{"formula": "Ba2CrNbO6", "sg": "Fm-3m, no. 225", "case": "[111] axis strained uniaxially by +1.6%", "xc": "DFT-HSE06", "remark": "not the ground state", "maximum spin magnetic moment on a single atom [μ_B]": 2.808}
{"formula": "Re2Pt2Se5Te3", "sg": "P3m1", "xc": "DFT (LDA)", "remark": "doubtful", "maximum spin magnetic moment on a single atom [μ_B]": 1.017}
{"formula": "TiAlO3", "sg": "Pnma", "case": "+3% uniaxial strain along [010]", "xc": "DFT-HSE06", "maximum spin magnetic moment on a single atom [μ_B]": 0.912}
{"formula": "Li2MnCl4", "sg": "I-4", "case": "spins up-up-down", "xc": "PBEsol+U", "maximum spin magnetic moment on a single atom [μ_B]": 4.572, "energy relative to the ferromagnetically initialized state [meV per Mn atom]": -0.330}
{"formula": "U4Te3O4", "sg": "I4/mmm, no. 139", "case": "[001] axis strained by +4.5%, remaining dimensions unchanged", "xc": "optPBE-vdW", "maximum spin magnetic moment on a single atom [μ_B]": 2.483}
{"formula": "copper(II) chloride", "case": "sheet", "xc": "DFT-r2SCAN", "maximum spin magnetic moment on a single atom [μ_B]": 0.551}
{"formula": "copper(II) hexafluorosilicate", "sg": "P-31c, no. 163", "xc": "DFT-r2SCAN", "maximum spin magnetic moment on a single atom [μ_B]": 0.829}
{"formula": "α-O", "sg": "C2/m", "case": "-1.5% biaxial strain in the (100) plane", "xc": "DFT (LDA)", "maximum spin magnetic moment on a single atom [μ_B]": 0.805, "strain-induced change in total energy [meV per atom]": 0.263, "average in-plane stress (tensile positive) [GPa]": -0.196}
{"formula": "Mn2Mo3Pt2Ni3", "sg": "P4/mmm", "case": "+2% biaxial strain in the (110) plane", "xc": "DFT-r2SCAN", "remark": "doubtful", "maximum spin magnetic moment on a single atom [μ_B]": 3.948, "average in-plane stress (tensile positive) [GPa]": 4.588}
{"formula": "Cu4CoSi2S7", "sg": "C2, no. 5", "xc": "DFT-HSE06", "remark": "not the ground state", "maximum spin magnetic moment on a single atom [μ_B]": 2.561}
{"formula": "Ru2Rh4CoCu", "sg": "C222, no. 21", "xc": "DFT-PBEsol", "remark": "doubtful", "maximum spin magnetic moment on a single atom [μ_B]": 1.190}
{"formula": "ordered MnS0.75Se0.25", "sg": "P3m1, no. 156", "case": "using the Cd4S3Se cell parameters", "xc": "DFT-PBEsol", "maximum spin magnetic moment on a single atom [μ_B]": 4.430}